When outward diffusion of H at the Si-terminated tetragonal MoSi2(112) surface (1.2 H atoms/nm², from its most stable site up to 2.15 Å deep to that on the surface) is calculated with BEEF-vdW on rescaled rev-vdW-DF2 geometries (remark: not checked against measurements), the overall barrier height excluding zero-point energy is 0.50 eV.
We ran rev-vdW-DF2//r2SCAN+rVV10 on the etch step (*O)3Si(SH) + HF(g) + H2O(g) → (*O)2SiF(SH) + *OH + H2O(g) (HF breaking the Si-O back bond, with H2O as the proton's relay) on α-cristobalite SiO$_2$(101) surface with 4.9 single silanols/nm² (simulation cell of 1.63 nm²) (remark: r2SCAN+rVV10 missed its lab check on barriers; a better way to the gas may need less) and found that its overall E$_a$ (max. rise from any state to a later one, incl. desorption) is 1.89 eV.
We ran r2SCAN+rVV10 on rescaled rev-vdW-DF2 geometries on inward diffusion of F at the Si-terminated CoSi2(111) surface (the most weakly bound atom of an adsorbed layer of 4.0 F atoms/nm² (2 per cell), with the others left on the surface, from its most stable site on the surface to that up to 2.58 Å deep) (remark: not checked against measurements; the thin clean slab is slightly more stable with its upper planes slid) and found that its overall barrier height excluding zero-point energy is 4.79 eV.
When the etch step *AlF + *NH + HF(g) + HF(g) → *AlF-F + *NH-H + HF(g) (HF splitting its H-F bond over AlF and NH, with a second HF as the proton's relay) on F/H-terminated AlN(10$\bar{1}$0) (one F per surface Al, one H per surface N) (simulation cell of 0.93 nm²) is calculated with HSE06-D3(BJ)//r2SCAN+rVV10 (remark: not checked against measurements; a better way to the gas may need less), the overall E$_a$ (max. rise from any state to a later one, incl. desorption) is 2.37 eV.